First-principles data

| Compound | System | Functional | Remark | Result |
|---|---|---|---|---|
| amorphous In-Ga oxide (In:Ga = 1:2) | O atom (bonded to 3 Ga; 2.91 Å from the defect) at an O vacancy (charge 0; the missing O was bonded to 3 Ga; nearest metals Ga at 1.6 Å, Ga at 1.7 Å, Ga at 2.3 Å, Ga at 2.9 Å and Ga at 3.1 Å) | DFT-r2SCAN | such values missed their lab check; a learned potential made the glass | ¹⁷O quadrupole coupling constant (C_Q) 5.85 MHz; asymmetry parameter of the nuclear quadrupole interaction 0.25 |
| amorphous oxide with a metal composition of In:Ga:Zn = 1:2:1 | O atom (bonded to 3 In and 1 Ga; 3.09 Å from the defect) at an O vacancy holding one H (charge +1; as H on metal; the missing O was bonded to 1 In and 2 Zn; nearest metals Zn at 1.9 Å, In at 1.9 Å, Zn at 1.9 Å, Ga at 3.5 Å and Ga at 3.7 Å) | HSE06 on r2SCAN geometries | such values missed their lab check; a learned potential made the glass; includes a lasting rearrangement of the glass | ¹⁷O quadrupole coupling constant (C_Q) 2.50 MHz |
| amorphous form of InGaZnO4 | O atom (bonded to 1 In and 1 Ga; to 2 In and 1 Ga without the defect; 1.67 Å from the defect) at interstitial H (charge +1; as a hydroxyl; nearest metals Ga at 2.5 Å, Ga at 2.5 Å, In at 2.8 Å, In at 2.8 Å and Ga at 3.2 Å) | LAK on r2SCAN geometries | such values missed their lab check; a learned potential made the glass; includes a lasting rearrangement of the glass; the sign means little, as η is near 1 | ¹⁷O quadrupole coupling constant (C_Q) 5.04 MHz |
| amorphous In-Ga oxide (In:Ga = 1:5) | O atom (bonded to 1 In and 2 Ga; 2.73 Å from the defect) at interstitial H (charge -1; as H on metal; nearest metals Ga at 1.6 Å, In at 2.0 Å, In at 3.3 Å, Ga at 3.4 Å and Ga at 3.5 Å) | HSE06 on r2SCAN geometries | such values missed their lab check; a learned potential made the glass; usually not the lowest form at this charge; the sign means little, as η is near 1 | ¹⁷O quadrupole coupling constant (C_Q) 5.07 MHz |
| amorphous Ga-Zn-O with Ga:Zn = 1:1 | O atom (bonded to 2 Ga and 1 Zn; 3.10 Å from the defect) (the lower in coupling of 2 such) at an O vacancy (charge 0; the missing O was bonded to 1 Ga and 3 Zn; nearest metals Zn at 1.4 Å, Zn at 1.8 Å, Zn at 2.1 Å, Ga at 2.2 Å and Ga at 3.5 Å) | HSE06 on r2SCAN geometries | such values missed their lab check; a learned potential made the glass; the sign means little, as η is near 1 | ¹⁷O quadrupole coupling constant (C_Q) 5.45 MHz |
| amorphous oxide with a metal composition of In:Ga:Zn = 1:3:6 | O atom (bonded to 2 In and 1 Zn; 2.59 Å from the defect) at an O vacancy with one H 2.4 Å away (charge -1; as H on metal; the missing O was bonded to 2 In, 1 Ga and 1 Zn; the metals nearest to the vacant site are In at 1.7 Å, Ga at 1.9 Å, Zn at 2.3 Å, In at 2.6 Å and Zn at 3.4 Å) | DFT-r2SCAN | such values missed their lab check; a learned potential made the glass; it may ionize in a larger cell; metals trap two of the electrons, and in HSE06 such forms are almost never as stable as charge +1 | ¹⁷O quadrupole coupling constant (C_Q) 4.17 MHz; asymmetry parameter of the nuclear quadrupole interaction 0.65 |
| amorphous In-Zn-O with In:Zn = 2:1 | O atom (bonded to 3 In and 1 Zn; 2.84 Å from the defect) at interstitial H (charge +1; as a hydroxyl; nearest metals In at 2.6 Å, In at 2.7 Å, In at 2.7 Å, Zn at 2.8 Å and In at 2.9 Å) | DFT-r2SCAN | such values missed their lab check; a learned potential made the glass; includes a lasting rearrangement of the glass | ¹⁷O quadrupole coupling constant (C_Q) 2.53 MHz; asymmetry parameter of the nuclear quadrupole interaction 0.58 |
| amorphous oxide with a metal composition of In:Ga:Zn = 1:4:1 | O atom (bonded to 3 Ga at 1.85 to 1.96 Å), melt-quench model no. 4, without defects | HSE06 on r2SCAN geometries | such values missed their lab check; a learned potential made the glass | ¹⁷O quadrupole coupling constant (C_Q) 5.52 MHz |